Calculated properties

[optB88-vdW//rev-vdW-DF2] atomic H on Si-precovered Rh(211) (20.6 Si/nm²), cell cross-section 1.07 nm^2 (remark: the same calculation in rev-vdW-DF2 missed its lab check on clean surfaces; the surface itself rearranges; the layer rearranges into a lower form than its reference): formation energy (against H2(g)) = -0.31 eV, change in adsorption energy from the clean surface (positive if weaker) = 0.21 eV
[rev-vdW-DF2] CH adsorbed on Mo(110) with an O precoverage of 10.7 nm⁻², cell cross-section 1.12 nm^2 (remark: this method missed its lab check on clean surfaces; the layer has a lower arrangement that the search missed): formation energy (against CH4(g) and H2(g)) = 0.60 eV, change in adsorption energy from the clean surface (positive if weaker) = 0.42 eV
[hybrid DFT (HSE06)] F_O in amorphous In-Ga-Zn-O (In:Ga:Zn = 3:1:1), oxygen position formerly bound to gallium (1.83 Å) and indium (2.07, 2.20 Å), electron chemical potential at the CBM, atomic references ½F2 and ½O2 (remark: a learned potential made the glass; not checked against measurements; one site in one model): formation energy (charge +1) = -1.12 eV
[DFT (r2SCAN)] TiSi2 (space group Fddd), neutral Si-site vacancy, chemical-potential range limited by precipitation of the pure elements or by vacancies forming spontaneously, without other compounds as competing phases (remark: not checked against measurements): formation energy (Ti-rich) = 1.67 eV, formation energy (Si-rich) = 2.46 eV
[HSE06 (relaxed in HSE06)] nitrogen substituting for oxygen in amorphous indium zinc oxide with In:Zn = 1:1, at an O site originally bonded to Zn at 1.96 Å, In at 2.09 Å, In at 2.14 Å, Zn at 2.22 Å, Fermi level at the conduction band minimum, against ½N2 and ½O2 (remark: a learned potential made the glass; not checked against measurements, and a related check on crystals missed; one site in one model; includes a lasting rearrangement of the glass): formation energy (charge +1) = 4.90 eV
[DFT (r2SCAN)] O vacancy near the amorphous HfO2/amorphous InGa3Zn2O8 interface, mixed Hf/In coordination (2 Hf, 1 In), 0.2 Å inside a-HfO2 from interface 1, E_F at the top of the a-InGa3Zn2O8 valence band, μ set by molecular O2 (remark: one site in one model; includes a wider rearrangement of the stack; a lower structure may be missing; not checked against measurements): formation energy (charge +2) = -1.58 eV
[optB88-vdW//rev-vdW-DF2] CH2CH2OH adsorbate on Cu(111) (remark: the same calculation in rev-vdW-DF2 missed its lab check): formation energy (against CH4(g), H2O(g) and H2(g)) = 2.10 eV
[optB88-vdW//rev-vdW-DF2] atomic C adsorbed on Mo/N-terminated β-Mo2N(001) (remark: the same calculation in rev-vdW-DF2 missed its lab check): formation energy (against CH4(g) and H2(g)) = 0.62 eV
[hybrid DFT (HSE06)] an interstitial N2 molecule in amorphous InGaZnO4, at a site beside a void where it rests at charge 0 as an N2 molecule, with N bonded to no metal, and N bonded to no metal, Fermi level at the conduction band minimum, against N2 gas (remark: a learned potential made the glass; not checked against measurements; without dispersion; one site in one model): formation energy (charge 0) = 0.70 eV
[optB88-vdW//rev-vdW-DF2] Ta(CH3O)3(ads) on Al3Ta(110) with Al termination (remark: the same calculation in rev-vdW-DF2 missed its lab check): formation energy (against Ta(s), CH4(g), H2O(g) and H2(g)) = -0.71 eV
[optB88-vdW//rev-vdW-DF2] CN adsorbed on Ru(0001) with an N precoverage of 3.9 nm⁻², cell cross-section 1.02 nm^2 (remark: the same calculation in rev-vdW-DF2 missed its lab check on clean surfaces; the search may have missed a lower arrangement of the layer): formation energy (against CH4(g), NH3(g) and H2(g)) = 2.24 eV, change in adsorption energy from the clean surface (positive if weaker) = 0.56 eV
[DFT (r2SCAN)] amorphous indium zinc oxide (In:Zn = 2:1 in atomic ratio) with interstitial hydrogen, mean over sites, E_F = E_CBM, vs. ½H2 (remark: a learned potential made the glass; not checked against measurements; some of its traps are shallow in r2SCAN, and may ionise in a larger cell): formation energy (charge -1) = 0.94 eV, formation energy (charge -1, counting only the hydride at -1) = 1.50 eV